First-principles data

* dissociation of gaseous SiH₃OO⁺ into SiH₃O and O⁺, parent molecule: silylperoxyl radical: ωB97M-V//ωB97X-D3(BJ) (remark: not checked against measurements; unsure, as CCSD(T) disagrees; the ion is at best metastable) reaction energy for dissociation at 0 K 7.04 eV
* gaseous Ge(CF3)Cl3: PBE0-D3(BJ) dipole moment 0.28 D, E(HOMO) -9.61 eV, theoretical E_gap (HOMO-LUMO) 7.56 eV, zero-point vibrational energy 48.5 kJ mol⁻¹, S°_298 413 J/(mol K), harmonic frequency of the strongest IR band 1182 1/cm
* amorphous Si3N4 with 4.3 NH2 and 4.3 NH per nm², MoO2Cl2 adsorbed on a full inhibitor layer of acetic acid (bound by AcOH + NH2* → C2H3O2* + NH3; 4.3 per nm²), less one molecule per cell,, 1.16 nm² cell, gas at 10 Pa: transition-state theory on r2SCAN+rVV10 (remark: not checked against measurements; one patch of a glass that a learned potential made; the slab has a lower form; with estimated vibrations) log10(equilibrium coverage) of the molecularly adsorbed species at 400 °C, as a fraction of sites and with reactions neglected -3.7
* trisilylamine adsorbed on Ru(0001), with a quarter layer of O in hcp hollows (2×2), coverage 0.99 per nm², intact: r2SCAN+rVV10 (remark: at best metastable, as a reacted form is lower in r2SCAN+rVV10) Bader net charge on the adsorbed molecule or its fragments 0.19 e, work function change upon adsorption -0.86 eV
* isolated neutral Mn–Au atom pair, lowest electronic state found, positive if the Au end is positive: scalar-relativistic r2SCAN electric dipole moment μ(r = 0.7 Å) -2.13 D, electric dipole moment μ(r = 0.8 Å) -1.98 D, electric dipole moment μ(r = 0.9 Å) -1.98 D, electric dipole moment μ(r = 1 Å) -2.00 D, electric dipole moment μ(r = 1.1 Å) -1.95 D, electric dipole moment μ(r = 1.2 Å) 1.04 D
* amorphous SiOₓ with x = 1.5 (modelled as Si44O66), reaction Si-Si + HF → Si-F + H-Si of one molecule with one Si-Si bond, at one 2.33 Å bond picked as typical, with the attacked Si bonded to 1 O and 3 Si, and the leaving Si to 3 O and 1 Si at angles of 105°, 110° and 115° to the bond: transition-state theory on r2SCAN+rVV10 (remark: not checked against measurements; the glass is a bond-switching model; other bonds change too; no tunnelling or back reaction) log10 of the pre-exponential factor in s⁻¹ at 900 °C, including the zero-point contribution 13.7
* bcc Mo(211) with one surface Mo vacancy per cell, 146 Å² surface cell: LAK + Boltzmann transport (remark: the same calculation in r2SCAN missed its lab check) drift-momentum loss fraction 1 − p on electron scattering (specular = 0) 0.644, surface-scattering contribution to the resistivity–thickness product per surface, thick-film limit, averaged over current directions 7.64 μΩ cm nm, one surface's contribution to (ρ − ρ_0)d in a thick film with current along [1-1-1] 6.62 μΩ cm nm, one surface's contribution to (ρ − ρ_0)d in a thick film with current along [01-1] 8.66 μΩ cm nm, effective diffuse-scattering area per defect 40.9 Å², Δ(ρd) at 1 defect/nm², relative to the clean surface 4.85 μΩ cm nm
* a-InGaZnO (In:Ga:Zn = 4:2:3), O atom (bonded to 2 In and 1 Ga; 3.07 Å from the defect) at an O vacancy (charge +2; the missing O was bonded to 3 In and 1 Ga; nearest metals In at 2.0 Å, In at 2.4 Å, In at 2.7 Å, Ga at 2.9 Å and In at 3.2 Å): HSE06 on r2SCAN geometries (remark: such values missed their lab check; a learned potential made the glass) ¹⁷O quadrupolar coupling constant C_Q 4.72 MHz
* gas-phase reaction SiCl(CH3)3 + Si(OH)(OSiH3)3 → Si(OH)(CH3)3 + SiCl(OSiH3)3, second reactant: a molecular model of a lone silanol; surface modeled: silica: transition-state theory with Eckart tunneling on ωB97M-V//ωB97X-D3(BJ) (remark: not checked against measurements; a lower saddle may exist) common logarithm of the limiting high-pressure reaction probability per collision at 100 °C -21.1, common logarithm of the limiting high-pressure reaction probability per collision at 200 °C -18.3, common logarithm of the limiting high-pressure reaction probability per collision at 300 °C -16.5, common logarithm of the limiting high-pressure reaction probability per collision at 400 °C -15.1
* an adlayer of NH2 on Si-terminated PtSi(011) (axes b < a < c), 1.58 nm² cell: rev-vdW-DF2 (remark: the surface itself rearranges) work function Φ at 10.1 nm⁻² 2.90 eV, layer-averaged Bader charge of the adsorbates at a surface density of 10.1 nm⁻² -0.72 e
* (100) surface of β-ZrF₄, ligand transfer F* + AlCl(CH3)2 → Cl* + AlF(CH3)2, which hands Cl to a top Zr atom (originally bonded to 6 F; already with 1 Cl in place of as many F), 1.54 nm² cell: r2SCAN+rVV10 (remark: this method missed its lab check on barriers; a higher saddle may lie on the way; a lower path may exist) E_a from the adsorbed state 0.61 eV, energy of the transition state relative to the isolated reactants -1.16 eV, backward barrier from the adsorbed product state 0.51 eV, overall barrier height with desorption, max(E_j − E_i) for state j after state i 2.18 eV
* the reaction Ta(HBr)(NH)Br2* → Ta(NH)Br2* + HBr* on N-terminated ε-TaN(10-11): rev-vdW-DF2 transition-state Ta–Br bond length for the bond being broken 3.79 Å, magnitude of the imaginary frequency at the transition state in the rigid-slab approximation 29 1/cm, transition-state net Bader charge of the adsorbate -0.46 e, ZPE correction to E_a,fwd 0.00 eV
* amorphous HfO2 with 6.7 OH per nm², N atom (in C8H25HfN4; bonded to H, 2 C and Hf; donating an H bond to O) of reacted Hf(NMe2)4 (turned into C8H25HfN4 (with H from the slab, on Hf and O)), coverage 0.84 per nm²: PBEsol ΔSCF on r2SCAN+rVV10 geometries (remark: its lab check passed, but had no case like this; one small patch, and a learned potential made the glass; other products may be lower) N 1s XPS binding energy referred to the vacuum level of the surface before adsorption and calibrated to a single measured peak 404.43 eV
* amorphous InGaZnO₄ quenched at 270 K/ps, O atom (bonded to 1 Ga and 3 Zn at 1.97 to 2.03 Å), defect-free, quenched sample 3: HSE06 on r2SCAN geometries (remark: such values missed their lab check; a learned potential made the glass) ¹⁷O quadrupolar coupling constant C_Q -3.08 MHz
* the reaction CoCp(CO)2* + H* → Co(CO)2* + CpH* on Al/Co-terminated CoAl(110): rev-vdW-DF2 (remark: this method puts whole depositions too far uphill; the program warned about an electronic state) reaction energy with each species adsorbed separately 0.13 eV
* gaseous GeCl2(NH2), name: amidodichlorogermanium: ωB97M-V without VV10//ωB97X-D3(BJ) dipole moment 3.19 D
* gas-phase dissociative electron attachment e⁻ + HfCp(NMe2)3 → HfCp(NMe2)2 + NMe2⁻: PBE0-D3(BJ)//ωB97X-D3(BJ) (remark: not checked against measurements) reaction threshold energy from thermochemistry at 0 K 3.33 eV
* YTe2 (P4/nmm), r2SCAN structure: r2SCAN + Boltzmann transport with a constant relaxation time (remark: this method missed its lab check on Hall coefficients for a constant mean free path; without dispersion, so weakly bound layers or chains may lie too far apart; may not be converged; so anisotropic that a polycrystal's value can lie far from the mean; numerically unsure, as it hardly conducts in one direction) ordinary low-field Hall coefficient R_H for B ∥ a at 295 K (negative for electrons) -16.5 ×10⁻¹⁰ m³/C, R_H (ordinary, B → 0, B ∥ c, T = 295 K, negative if electron-like) 0.945 ×10⁻¹⁰ m³/C, direction-averaged ordinary low-field Hall coefficient R_H at 295 K (negative for electrons) -10.7 ×10⁻¹⁰ m³/C
* solution-phase reaction HF + Si(OSiH₃)₄ → SiF(OSiH₃)₃ + SiH₃(OH) (solvent: water), undissociated molecules at 1 mol/L in pure water, no explicit solvent: r2SCAN-D4/SMD//B3LYP-D4 (remark: checked against only a few measurements; the continuum hydrates HF too weakly) Gibbs free energy of reaction at 25 °C -27.3 kJ mol⁻¹
* Ba-substituted Pbca HfO₂ (antipolar orthorhombic), Ba/(all cations) = 3.12%, compensating O vacancy site fraction = 1.56%, clamped to the polar phase's (111) plane at +2% biaxial strain, in its own lowest orientation, one quasi-random Hf31BaO63 cell: PBEsol (remark: not checked against measurements) pseudocubic lattice parameter, shortest axis 5.059 Å, middle pseudocubic lattice parameter 5.113 Å, pseudocubic long-axis length 5.287 Å
* ZrO₂:Ti (6.25 cat%) in the monoclinic P21/c phase, clamped to the polar phase's (001) plane at -2% biaxial strain, in its own lowest orientation, one quasi-random Zr30Ti2O64 cell: HSE06 on r2SCAN+rVV10 geometries (remark: not checked against measurements) ΔE_HOMO relative to the polar Pca2_1 film, aligned at the anions -0.11 eV, ΔE_C relative to the polar Pca21 film (aligned at the anions) -0.03 eV
* CH₃NHCHCH₂/Rh(111) adsorption system: r2SCAN+rVV10//rev-vdW-DF2 (remark: the same calculation in rev-vdW-DF2 missed its lab check on binding energies; the slab's lower magnetic state isn't used) harmonic ΔG_ads at 200 °C, 10 Pa -0.90 eV, harmonic ΔG_ads at 300 °C, 10 Pa -0.62 eV, harmonic ΔG_ads at 400 °C, 10 Pa -0.34 eV
* the (112) twin boundary in β-Ga2O3: HSE06 (remark: from thin grains and few k-points, so it can be tenths of an eV off; the two grains' band edges are offset, which narrows the gap) theoretical E_g 3.67 eV, highest occupied level vs. bulk VBM 0.33 eV, E_LUL − E_CBM,bulk -0.15 eV
* dissociative electron capture by gaseous Hf(OH)₄ to form the Hf(OH)₃⁻ anion and neutral OH: PBE0-D3(BJ)//ωB97X-D3(BJ) (remark: not checked against measurements) reaction threshold energy from thermochemistry at 0 K 5.05 eV
* vacancy of B beside a vacancy of N in free-standing monolayer h-BN: r2SCAN+rVV10 with spin–orbit coupling (remark: the conduction band edge is a weakly bound state; an unsure charge correction; such values missed their lab check) charge-state transition level (2−/−) under the CBM -0.65 eV
* isolated neutral Fe–Cd atom pair, lowest electronic state found, spin-unrestricted: scalar-relativistic LDA (remark: unlike r2SCAN's) excess of α over β electrons at an interatomic distance of 0.3 Å 2, excess of α over β electrons at an interatomic distance of 1 Å 0.00, excess of α over β electrons at an interatomic distance of 1.2 Å 2, excess of α over β electrons at an interatomic distance of 1.5 Å 2, excess of α over β electrons at an interatomic distance of 1.6 Å 2
* aqueous-phase reaction C₉H₇NO = C₉H₆NO⁻ + H⁺, ligand, in any protonation state: 8-hydroxyquinolinate: PBE0-D3(BJ)/SMD//B3LYP-D4 with 12 explicit outer waters (remark: the method's mean absolute error on like measurements is 1.6 log units) acid ionization constant (pK_a) at 25 °C 6.5
* hydroxylated rutile SnO₂(110) with 4.7 terminal OH and 4.7 bridging OH per nm², reaction O-H* + Sn(NMe2)4 → O-Sn(NMe2)3* + HNMe2 (first ligand exchange), 1.29 nm² cell: HSE06-D3(BJ)//r2SCAN+rVV10 (remark: not checked against measurements; other bonds change too; sensitive to the slab's thickness) energy of the separated products relative to the separated reactants -1.14 eV, product-complex energy relative to the separated reactants (products adsorbed, not yet desorbed) -1.86 eV, E_des (product) 0.72 eV
* C (Fd-3m), Ni(C), net spin 3 μB at charge -1 and 2 μB at charge -2: HSE06 mass-weighted structural difference ΔQ = (Σ m_i ΔR_i²)^½ between charge states -1 and -2 0.93 amu^½ Å, maximum atomic displacement between charge states -1 and -2 0.10 Å
* near-interfacial H_i defect in an a-HfO₂/a-In₃GaZn₂O₈ stack, 6.2 Å into the amorphous HfO2 from interface 2, bonded to 1 O at charge +1, bonded to 3 Hf at charge -1, Fermi level at the VBM of amorphous In3GaZn2O8, against H2 molecules: HISS (remark: one site in one model; not checked against measurements) ΔE_f, charge state +1 -3.82 eV, ΔE_f, charge state -1 5.15 eV
* SiBr₃CH₃(a) → SiBr₂CH₃(a) + Br(a) on the Si-terminated (10-12) face of NbSi₂: harmonic transition-state theory on RPBE//rev-vdW-DF2 (remark: the surface itself rearranges) log10(k_rev/s⁻¹) at 300 °C, per site at unit coverages 0.7, log10 of the reactive sticking probability at 300 °C -12.8
* Au/1H-MoTe₂ monolayer with one upper-face Te monovacancy (one Au atom, no substrate): HSE06+rVV10 on r2SCAN+rVV10 geometries (remark: the same calculation in r2SCAN+rVV10 missed its lab check) binding energy at the most stable site, relative to the free atom (positive = bound) 3.98 eV, energy of the transition state for crossing the sheet, with the free atom as zero -1.15 eV, energy at the most stable site relative to an adatom on the pristine sheet -2.73 eV, saddle-point energy for permeation through the sheet, relative to an adatom on the pristine sheet 0.10 eV